Calculations on a 6-atom Re cluster on the bare ZrN(100) surface (most stable structure located, not reacted with the substrate) with PBEsol (remark: the same calculation in r2SCAN+rVV10 missed its lab check) yield a binding energy per atom against isolated adatoms (positive if bound) of 1.86 eV, an energy to detach one atom as an isolated adatom of 1.69 eV, an energy per atom relative to the bulk metal of 2.11 eV, a binding energy per atom against free atoms (positive if bound) of 6.68 eV, an energy to split into adsorbed clusters of 4 and 2 atoms of 2.68 eV and an energy to split into adsorbed clusters of 3 and 3 atoms of 3.98 eV.